Simulation summary

| Compound | Space group | Case | measured | Functional | Remark | Result |
|---|---|---|---|---|---|---|
| CdCu₂ZnO₄ | Imm2 | - | - | rev-vdW-DF2 | - | atomic volume 13.0 Å^3/atom |
| TlRbLa₂O₄ | P6̄m2 | - | - | r2SCAN | doubtful | mh* (harmonic average over directions) 1.949 m₀ |
| C₄H₈N₂OS | P2₁/c | at a pressure of 4 GPa | - | r²SCAN+D3(BJ) | doubtful: the cell may not be fully relaxed; without LO-TO splitting | highest-frequency Γ mode without LO–TO splitting 3544 cm-1 |
| SrSnO3 | Imma | at 7.5 GPa | SrSnO3 (perovskite, Pnma) at ambient pressure: optical gap 4.06 eV | LC-ωPBE | - | calculated VBM–CBM gap 9.61 eV |
| TaNb₃Mo₃Al | R3 | - | - | MACE-MPA-0 (machine-learned potential) | - | lowest optical phonon frequency at Γ (imaginary shown as negative) 89.89 cm-1 |
| Ga₂SSe₂ | C2/m | - | - | rSCAN | doubtful: it includes the strain energy of another functional's geometry | ΔHf -0.58 eV atom⁻¹ |
| ScAlO₃ (scandium orthoaluminate) | R3̄c | - | ScAlO3 (perovskite, Pnma): density 4.28 g/cm³ | HSE06 | - | ρ_calc 4.229 g cm⁻³; avg. NN distance rNN 1.911 Å; a 5.118 Å; c-axis length 12.46 Å; average Sc-site bond length (12 nearest neighbors) 2.581 Å |
| Ni12AlSi3 | P4/mmm | - | - | r2SCAN | - | a 3.478 Å; c-axis length 13.92 Å; ρ_calc 8.040 g cm⁻³; avg. NN distance rNN 2.435 Å |